First-principles data

At the PBEsol level, the band of the symmetric C-H stretch of CH3 bonded to Al (one mode per cell) at the reacting site after the step O-H* + AlMe3 → O-AlMe2* + CH4 on hydroxyl-terminated monoclinic HfO$_{2}$(-111) with 2.3 terminal and 2.3 bridged OH per nm² (computational cell 1.3 nm² in area) (remark: such values missed their lab check in r2SCAN+rVV10; the product may have lower forms) shows a harmonic wavenumber of 2936 cm-1.